Simulation summary

When KPS₂Sc₂ [R3̄m] is calculated with r2SCAN+rVV10, under hydrostatic pressure, the bulk modulus under hydrostatic pressure is 66 GPa. When AgLi₂O₄V [I4̄2m] is calculated with r2SCAN+rVV10, under hydrostatic pressure, the bulk modulus under hydrostatic pressure is 66 GPa. When As₃HgSi₅Tl [P3m1] is calculated with r2SCAN+rVV10, under hydrostatic pressure, the bulk modulus under hydrostatic pressure is 17 GPa. We ran r2SCAN, under hydrostatic pressure on MAB phase AlB₂Mn₂ and found that its bulk modulus under hydrostatic pressure is 130 GPa. When Ag₂C₆Se₅Sr₄ [P321] is calculated with r2SCAN+rVV10, under hydrostatic pressure, the bulk modulus under hydrostatic pressure is 55 GPa. We ran r2SCAN, under hydrostatic pressure on zircon-type CaCrO₄ and found that its bulk modulus under hydrostatic pressure is 78 GPa. We ran r2SCAN+rVV10, under hydrostatic pressure on SrZrN2 [R-3m] and found that its bulk modulus under hydrostatic pressure is 166 GPa. When MgSiSr [Pnma] is calculated with r2SCAN, under hydrostatic pressure, the bulk modulus under hydrostatic pressure is 44 GPa.